DFT results

formula, space group, system, method, remark, magnetic moment [μB/atom]
(110) rock-salt PuTe surface, -, 6.5 Å film, DFT (PBEsol), -, 3.0
Y₆FeSn₂, P-62m, -, r2SCAN meta-GGA, -, 0.1
MgVN2, R-3m, -, HSE06 hybrid DFT, -, 0.2
Co2FeNi, Pmm2, -, WC, -, 1.6
Co3Ni, Pmmn, "(100) surface, 11.9 Å film", r2SCAN meta-GGA, -, 1.5
Mg₂Sc₃Ni₂, -, "film with its surfaces parallel to the (110) planes, about 11 Å thick (on the ordered crystal's own axes), with In for the outermost Mg", r2SCAN meta-GGA, -, 0.1
CoNiZn2, Fm-3m, "(110) surface, 4.0 Å film", rVV10+SOC, -, 0.2
(100) K₂MnI₅ surface, I4mm, 8.3 Å film, HISS, -, 0.5
(001) Fe₂Pt₂Ni₅ surface, C2/m, 12.5 Å film, HSE06 hybrid DFT, -, 1.3
Rh5PtNi2, Cm, -, HSE06 hybrid DFT, -, 0.6
(100) PuTe₂ surface, P4/nmm, 10.9 Å film, BEEF-vdW, -, 1.6
(0001) hcp Co surface, -, 13.9 Å film, DFT (PBEsol), -, 1.6
(100) Fe₃Pt surface, I4/mmm, 9.1 Å film, DFT (PBEsol), -, 2.2
(10-10) Ti₂Co₃Ga surface, P-3m1, 3.5 Å film, r²SCAN+rVV10, doubtful, 0.3
Sb₂CrS₆, C2/m, "2D sheet, 1 layer", DFT-LDA, -, 0.2
IrIn2O6, P42/mnm, -, DFT-LDA, -, 0.0